Calculated properties

r2SCAN+rVV10 predicts that TiO2 in the rutile structure with Mg on 1 of the Ti sites and 1 O site left vacant in 8 formula units (most energetically favorable configuration examined, (110) film epitaxially constrained to the MoO2 lattice, symmetry P1) (remark: not checked against measurements; for one orientation of the dopants; the film keeps a shear from its dopants' order) has an ε_in-plane imposed through the basal lattice constant (tensile strain positive) of 5.43 % and an in-plane strain ε_c imposed through lattice constant c (tensile > 0) of -6.75 %. LDA predicts that rutile TiO2 with 2 Ga for Ti and 1 O vacancy in 8 formula units (lowest arrangement found, (101) film clamped to the lattice of IrO2, space group P1) (remark: not checked against measurements; for one orientation of the dopants; the film keeps a shear from its dopants' order) has an ε_in-plane imposed through the basal lattice constant (tensile strain positive) of -2.42 % and an in-plane strain ε_c imposed through lattice constant c (tensile > 0) of 6.58 %.